{"compound": "B2MgO5Sr(001) surface", "space_group": "P2_1/c", "system": "top layer O, then Sr, from the bulk band edges", "method": "hybrid DFT (HSE06)", "ionization potential (IP) [eV]": 7.0}
{"compound": "AgBaFTe", "space_group": "P4/nmm", "system": "Te monovacancy", "method": "r2SCAN+rVV10 with HSE06 band edges", "zero-phonon energy for hole capture at a centre of charge -1 [eV]": 2.09, "reorganization energy for hole capture by the q = -1 defect [eV]": 0.64, "emission peak energy for radiative hole capture in charge state -1 [eV]": 1.45, "PL FWHM (300 K, hole capture, initial charge -1) [eV]": 0.43}
{"compound": "Zn4Se3S", "space_group": "P-43m", "system": "interstitial H", "method": "hybrid DFT (HSE06)", "(−/+) level relative to the valence band maximum [eV]": 1.92, "(−/+) level's depth below the conduction band minimum [eV]": 0.66}
{"compound": "AlFeIrTi", "space_group": "F-43m", "system": "C-on-Al substitution", "method": "r2SCAN with HSE06 band edges", "unpaired electron count at charge +1": 0.00, "unpaired electron count at charge 0": 1}